- F2In2Mg3O5 (No. 139): HSE03 calculated band gap Eg 1.04 eV
- CdO6Pr2Ti (No. 225): r²SCAN calculated band gap Eg 0.00 eV
- TaNb5N6 (Cm), +3% biaxial strain in the (001) plane: GGA-PBEsol calculated band gap Eg 0.00 eV
- Ag3IS (No. 146): GW (G0W0 from LDA) calculated band gap Eg 0.94 eV [experimental value: Ag3IS (β, Pm-3m): optical gap 1.11 eV (298 K, annealed, photoacoustic spectroscopy)]